Crystal; Symmetry; System; Functional; Remark; Result
Li6InAuS4; R-3; -; PBE; doubtful: it includes the strain energy of another functional's geometry; E_form -0.86 eV per atom
Bi2Te; P-3m1, #164; -; PBE+D3(BJ); doubtful; DOS near EF (about ±0.4 eV) 0.496 states/eV per atom
Rb2NiTe2; Immm, #71; ε_[010] = +2%, uniaxial; AM05; -; "strain energy per atom 1.080 meV atom⁻¹; uniaxial stress σ (positive in tension) 0.521 GPa"
Y3InN4; Pm-3m; -; HSE06; -; computed lowest direct band-gap energy E_dir 0.694 eV